optB88-vdW run on monoclinic W5Mo7 [#10], vanadium incorporated on the molybdenum sublattice (site 4 of 4), substituted fraction x = 1/14 finished: density of states within about 0.4 eV of the Fermi energy = 0.565 states/eV per atom
DFT-r2SCAN run on orthorhombic CaMg2Rh [#63], neutral calcium vacancy (VCa), 32-atom simulation cell finished: density of states within about 0.4 eV of the Fermi energy = 0.448 states/eV per atom
WC run on cubic ScNi2 [#227], zinc incorporated on the nickel sublattice (ZnNi), dopant: Zn, 25% finished: density of states within about 0.4 eV of the Fermi energy = 0.693 states/eV per atom
DFT-PBEsol run on trigonal ZrNi3Zn2 [#164], indium incorporated on the zinc sublattice (InZn) (next to 8 Ni), dopant: In, 25% finished: density of states within about 0.4 eV of the Fermi energy = 0.626 states/eV per atom